DFT results

Q: What does r²SCAN+rVV10 give for GeTaWS7 [Pm]?
A: The formation energy is -0.7 eV per atom.

Q: What does r2SCAN give for tetragonal Sr2MoO5 [P4mm]?
A: The volume is 16 Å³ per atom.

Task: estimate the PBEsol result for the (501) surface plane of orthorhombic PrH3 [Pnnm].
Answer: surface energy 0.8 J/m²

Q: What does r2SCAN give for the (116) surface plane of tetragonal ZrFe2Ge2 [I4/mmm]?
A: The work function is 4.3 eV.